Simulation summary

[harmonic transition-state theory on rev-vdW-DF2] reaction MoHCp(CO)2* → MoCp(CO)2* + H* on Mo(110) (remark: this method missed its lab check on barriers): log10(k_1/s⁻¹), forward step, T = 200 °C = 12.9, log10(k_1/s⁻¹), forward step, T = 300 °C = 13.0, log10(k_1/s⁻¹), forward step, T = 400 °C = 13.0, log10 k_b (s⁻¹ per site, unit coverages) at 300 °C = 9.3
[ωB97M-V//ωB97X-D3(BJ)] gas-phase ligand exchange Ta((CH3)3CN)(N(CH3)2)3 + AlH3 → TaH((CH3)3CN)(N(CH3)2)2 + AlH2(N(CH3)2) (remark: not checked against measurements): ΔH_TS (298 K, singlet, step 2 of 2, vs. separated reactants) = -117.8 kJ/mol
[ωB97M-V without VV10//ωB97X-D3(BJ)] gaseous SiH3(iPr), name: isopropylsilane: dipole moment = 0.87 D
[DFT (PBEsol)] hydroxylated m-HfO2(-111) with 2.3 terminal and 2.3 bridging OH groups per nm², band of the bend of OH bonded to Hf (one mode per cell) at the reacting site before the step O-H* + SiMe3(NMe2) → O-SiMe3* + HNMe2, cell area 1.3 nm² (remark: not checked against measurements; rough, from few k-points): IR intensity per cell summed over both in-plane directions = 85 km/mol
[HSE06 on r²SCAN geometries] amorphous InGaZnO4 of low density (5.53 g/cm³), O atom (bonded to 3 In and 1 Ga; 3.39 Å from the defect) at interstitial H (charge -1; as a hydroxyl; nearest metals In at 2.6 Å, In at 2.7 Å, In at 2.9 Å, Ga at 3.1 Å and In at 3.3 Å) (remark: such values missed their lab check; a learned potential made the glass; metals trap two of the electrons, and in HSE06 such forms are almost never as stable as charge +1): C_Q(¹⁷O) = 3.38 MHz
[r²SCAN ΔSCF on r²SCAN+rVV10 geometries] bare Ir(111), C atom (in C2H6N; bonded to 3 H and N; one of 2 alike) of reacted Sn(NMe2)4 (split into C6H18N3Sn (on Ir) and C2H6N (on Ir)), coverage 0.98 per nm² (remark: its lab check passed, but had no case like this; other products may be lower): C 1s binding energy (referenced to the Fermi level, calibrated to one measured line) = 284.98 eV
[HSE06-D3(BJ)//r²SCAN+rVV10] NH2/NH-terminated amorphous Si3N4 (4.3 NH2/nm², 4.3 NH/nm²), reaction N-H* + MoO2Cl2 → N-MoO2Cl* + HCl at a full inhibitor layer of 1,2-ethanedithiol (bound by ethanedithiol + NH2* → C2H5S2* + NH3; 3.4 per nm²), less one molecule per cell,, 1.16 nm² supercell (remark: not checked against measurements; an unconfirmed saddle; its edge-sharing tetrahedra may be unusually reactive; one patch of a glass that a learned potential made; the reference layer relaxed to a lower form; the slab has a lower form): transition-state energy relative to the separated reactants = -0.09 eV, activation energy from the adsorbed state = 1.00 eV
[rev-vdW-DF2] the reaction cyclo[C(CF3)CHC(CF3)OSiO]* → SiOC(CF3)(CHC(CF3)(O))* on Rh(111) (remark: not checked against measurements): Δ_rE for separately adsorbed species = 0.03 eV